Computed values

- CdZn4S3Se2 [R3m]: DFT-r2SCAN electron band mass 0.16 mₑ
- ZrPtS3Te [P3m1], +1% biaxial strain in the (0001) plane: r2SCAN+rVV10+SOC volume per atom 23 Å³/atom
- Al<sub>2</sub>W [Cmcm, orthorhombic]: DFT-HSE06 volume per atom 15 Å³/atom
- AgCaSi<sub>3</sub> [I4mm, tetragonal]: N12 ΔE<sub>f</sub> -0.2 eV atom⁻¹